TaC (Fm-3m), interstitial I, most stable site, I takes a site of C and pushes that atom out, I next to 6 Ta and 12 C, host C displaced off the lattice sites, I taken from I2 gas / RPBE on rescaled r²SCAN geometries (remark: not checked against measurements; the small cell strains the interstitial, raising its energy) / solution energy (without zero-point energy) 14.03 eV / solution energy (with zero-point energy from r2SCAN) 14.07 eV
vacuum-separated ZrO2 (101) slab containing 6 cation planes and constructed from the tetragonal structure (space group P42/nmc), indexed on a 3.6 × 3.6 × 5.2 Å cell, with 2 H2O taken up on each face, doped with 1 La for Zr and 1 interstitial H per 45 Å² cell, dopants in the second cation layer / r²SCAN+rVV10 (remark: this method missed its lab check) / segregation energy from the film's middle (negative if favorable) -0.459 eV per La
GaS (P6_3/mmc, No. 194), β-GaS-type structure, in tension along [0001], other stresses relaxed / r²SCAN+rVV10 (remark: the structure may change to another form before the highest stress) / distance between the Ga-Ga neighbours that the load stretches most (at 4.4% tensile strain) 2.446 Å / distance between the Ga-Ga neighbours that the load stretches most (at 5% tensile strain) 2.447 Å / distance between the Ga-Ga neighbours that the load stretches most (at 5.6% tensile strain) 2.447 Å / distance between the Ga-Ga neighbours that the load stretches most (at 6.2% tensile strain) 2.448 Å / distance between the Ga-Ga neighbours that the load stretches most (at 6.7% tensile strain) 2.448 Å / distance between the Ga-Ga neighbours that the load stretches most (at 7.5% tensile strain) 2.448 Å
β-Ga2O3 (C2/m, No. 12), F_O–Li_Ga pair, charge +1, spin 1, on the Ga site with 4 O at a mean 1.84 Å and the O site with 3 Ga at a mean 1.91 Å, about Cs symmetry, nucleus: Ga with 6 O at 1.93 to 2.07 Å, 2.01 Å from the atom with the most spin, mean of 2 alike / r²SCAN on HSE06 geometries (remark: the isotropic part lacks core polarization; in a test radical the isotropic part was over 25% off the all-electron value) / isotropic ⁶⁹Ga hyperfine coupling a -30.0 MHz / axial ⁶⁹Ga hyperfine coupling b (A∥ = a + 2b) -0.31 MHz